Computed values

[DFT (r2SCAN)] 4H-SiC(0001), with one OH on each top Si atom, recoil ejection of C from the surface, kick along the outward normal to the C atom, which has 4 C-Si bonds to the surface and lies 2.67 Å below the highest atom, 0.98 nm² cell at 0 K: pre-kick mean C-Si bond length to the surface = 1.88 angstrom